Computed values

Bi2PY3 (space group #164) / r²SCAN / formation energy per atom: -1.35 eV atom⁻¹